Calculated properties

r2SCAN+rVV10 predicts that the short-circuited W(110)/Pca2_1-ZrO2(001)/W(110) heterostructure (8 cation planes thick, bcc W strained to fit the film, abrupt single-domain model, polarization counted from cubic fluorite, with 1/2 H added for each outermost cation at its top interface, polarized toward the top interface, planes counted from the interface that the polarization points away from) (remark: not checked against measurements) has a PDOS of cation plane 1 at the Fermi level of 0.093 per eV per cation, a PDOS of cation plane 2 at the Fermi level of 0.0055 per eV per cation, a PDOS of cation plane 3 at the Fermi level of 0.00026 per eV per cation, a PDOS of cation plane 4 at the Fermi level of 2.1e-05 per eV per cation, a PDOS of cation plane 5 at the Fermi level of 4.5e-05 per eV per cation and a PDOS of cation plane 6 at the Fermi level of 0.00047 per eV per cation.

r2SCAN+rVV10 gives a shorted capacitor of tetragonal (P42/nmc) ZrO2 (100) between Ru(0001) electrodes (8 cation planes thick, clamped to the polar phase's lattice, pseudocubic indices, fourfold axis in the plane along the polar phase's long axis, hcp Ru strained to fit the film, abrupt single-domain model, planes counted from an interface, mean of both sides) (remark: not checked against measurements; the electrode is strained by up to 5.5%; the film's middle turned polar) a PDOS of cation plane 1 at the Fermi level of 0.0985 per eV per cation, a PDOS of cation plane 2 at the Fermi level of 0.0046 per eV per cation, a PDOS of cation plane 3 at the Fermi level of 0.000405 per eV per cation and a PDOS of cation plane 4 at the Fermi level of 2.6e-05 per eV per cation.

r2SCAN+rVV10 gives a polar orthorhombic Hf0.5Zr0.5O2(111) thin film (space group Pca2_1) with platinum (111) top and bottom electrodes shorted together (6 cation planes thick, ordered alloy, fcc Pt strained to fit the film, abrupt single-domain model, polarization counted from cubic fluorite, polarized from bottom to top, with one O vacancy just under cation plane 6 from the bottom (by its place in the cubic fluorite), on a site that is fourfold in the bulk, one per 45 Å², neutral cell, planes counted from the interface that the polarization points away from) (remark: not checked against measurements; an electrode reconstructed) a PDOS of cation plane 1 at the Fermi level of 0.030 per eV per cation, a PDOS of cation plane 2 at the Fermi level of 0.0019 per eV per cation, a PDOS of cation plane 3 at the Fermi level of 0.00012 per eV per cation, a PDOS of cation plane 4 at the Fermi level of 0.00023 per eV per cation, a PDOS of cation plane 5 at the Fermi level of 0.0039 per eV per cation and a PDOS of cation plane 6 at the Fermi level of 0.064 per eV per cation.

r2SCAN+rVV10 gives a metal-ferroelectric-metal stack of (001)-oriented P4mm PbTiO3 and Cr(001) electrodes at zero bias (16 cation planes thick, ending in TiO2 below and PbO above, bcc Cr strained to fit the film, abrupt single-domain model, polarized away from the top interface, planes counted from the interface that the polarization points away from) (remark: not checked against measurements) a PDOS of cation plane 1 at the Fermi level of 0.098 per eV per cation, a PDOS of cation plane 2 at the Fermi level of 0.43 per eV per cation, a PDOS of cation plane 3 at the Fermi level of 0.012 per eV per cation, a PDOS of cation plane 4 at the Fermi level of 0.32 per eV per cation, a PDOS of cation plane 5 at the Fermi level of 0.0037 per eV per cation and a PDOS of cation plane 6 at the Fermi level of 0.24 per eV per cation.

r2SCAN+rVV10 predicts that a short-circuited Ti(0001)/wurtzite Zn0.67Mg0.33O(0001)/Ti(0001) capacitor (d = 8 cation planes, chain-ordered alloy, hcp Ti electrode strained to the film, single polar domain, plane numbering starting from the interface P points away from) (remark: not checked against measurements; an electrode reconstructed; an interface reacted) has a PDOS of cation plane 1 at the Fermi level of 0.068 per eV per cation, a PDOS of cation plane 2 at the Fermi level of 0.0058 per eV per cation, a PDOS of cation plane 3 at the Fermi level of 0.0015 per eV per cation, a PDOS of cation plane 4 at the Fermi level of 0.0011 per eV per cation, a PDOS of cation plane 5 at the Fermi level of 0.0013 per eV per cation and a PDOS of cation plane 6 at the Fermi level of 0.0066 per eV per cation.

r2SCAN+rVV10 predicts that the short-circuited Ru(0001)/Pca2_1-HfO2(111)/Ru(0001) heterostructure (6 cation planes thick, hcp Ru strained to fit the film, abrupt single-domain model, polarization counted from cubic fluorite, with 1/2 O added for each outermost cation at its top interface, polarized away from the top interface, planes counted from the interface that the polarization points away from) (remark: not checked against measurements) has a PDOS of cation plane 1 at the Fermi level of 0.021 per eV per cation, a PDOS of cation plane 2 at the Fermi level of 0.0011 per eV per cation, a PDOS of cation plane 3 at the Fermi level of 8.2e-05 per eV per cation, a PDOS of cation plane 4 at the Fermi level of 0.00026 per eV per cation, a PDOS of cation plane 5 at the Fermi level of 0.0051 per eV per cation and a PDOS of cation plane 6 at the Fermi level of 0.11 per eV per cation.

r2SCAN+rVV10 predicts that a wurtzite Zn0.67Mg0.33O(0001) film sandwiched between Hf-terminated HfN(111) electrodes under short-circuit conditions (8 cation planes thick, ordered alloy (minority cations in zigzag chains), epitaxially strained rock-salt HfN, single polar domain, cation planes indexed along the polarization direction) (remark: not checked against measurements; an interface reacted) has a PDOS of cation plane 1 at the Fermi level of 0.078 per eV per cation, a PDOS of cation plane 2 at the Fermi level of 0.0069 per eV per cation, a PDOS of cation plane 3 at the Fermi level of 0.0045 per eV per cation, a PDOS of cation plane 4 at the Fermi level of 0.0079 per eV per cation, a PDOS of cation plane 5 at the Fermi level of 0.0099 per eV per cation and a PDOS of cation plane 6 at the Fermi level of 0.011 per eV per cation.

r2SCAN+rVV10 gives a wurtzite Al0.67Sc0.33N(0001) film sandwiched between Si-terminated CoSi2(111) electrodes under short-circuit conditions (8 cation planes thick, ordered alloy with zigzag chains of the rarer cation, fluorite-type CoSi2 strained to fit the film, abrupt single-domain model, polarized from bottom to top, with one N vacancy in the outermost layer at the top interface, one per 83 Å², neutral cell, planes counted from the interface that the polarization points away from) (remark: not checked against measurements; an electrode reconstructed) a PDOS of cation plane 1 at the Fermi level of 0.013 per eV per cation, a PDOS of cation plane 2 at the Fermi level of 0.0012 per eV per cation, a PDOS of cation plane 3 at the Fermi level of 0.00016 per eV per cation, a PDOS of cation plane 4 at the Fermi level of 6.1e-05 per eV per cation, a PDOS of cation plane 5 at the Fermi level of 0.00030 per eV per cation and a PDOS of cation plane 6 at the Fermi level of 0.0012 per eV per cation.

r2SCAN+rVV10 gives a short-circuited metal-insulator-metal stack (metal: W(110), insulator: wurtzite Al0.67Sc0.33N(0001)) (8 cation planes thick, ordered alloy with zigzag chains of the rarer cation, bcc W strained to fit the film, abrupt single-domain model, with 1/3 N removed for each outermost cation at its top interface, polarized toward the top interface, planes counted from the interface that the polarization points away from) (remark: not checked against measurements) a PDOS of cation plane 1 at the Fermi level of 0.051 per eV per cation, a PDOS of cation plane 2 at the Fermi level of 0.0049 per eV per cation, a PDOS of cation plane 3 at the Fermi level of 0.00069 per eV per cation, a PDOS of cation plane 4 at the Fermi level of 0.00016 per eV per cation, a PDOS of cation plane 5 at the Fermi level of 0.00045 per eV per cation and a PDOS of cation plane 6 at the Fermi level of 0.0038 per eV per cation.

r2SCAN+rVV10 gives a polar orthorhombic Hf0.5Zr0.5O2(111) thin film (space group Pca2_1) with iridium (111) top and bottom electrodes shorted together (6 cation planes thick, ordered alloy, fcc Ir strained to fit the film, abrupt single-domain model, polarization counted from cubic fluorite, with 1/2 O removed and 1/2 N added for each outermost cation at its top interface, polarized toward the top interface, planes counted from the interface that the polarization points away from) (remark: not checked against measurements) a PDOS of cation plane 1 at the Fermi level of 0.042 per eV per cation, a PDOS of cation plane 2 at the Fermi level of 0.0026 per eV per cation, a PDOS of cation plane 3 at the Fermi level of 0.00016 per eV per cation, a PDOS of cation plane 4 at the Fermi level of 0.00017 per eV per cation, a PDOS of cation plane 5 at the Fermi level of 0.0034 per eV per cation and a PDOS of cation plane 6 at the Fermi level of 0.068 per eV per cation.